atomic H adsorbed on Ru(0001) precovered with 1.9 chd per nm², 1.59 nm² cell, chd: 1,3-cyclohexadiene by optB88-vdW//rev-vdW-DF2 (remark: the same calculation in rev-vdW-DF2 missed its lab check on clean surfaces) => energy of formation from H2(g) -0.50 eV
CF3 on Mo(110) by optB88-vdW//rev-vdW-DF2 (remark: the same calculation in rev-vdW-DF2 missed its lab check) => formation energy relative to HF(g), CH4(g) and H2(g) 1.71 eV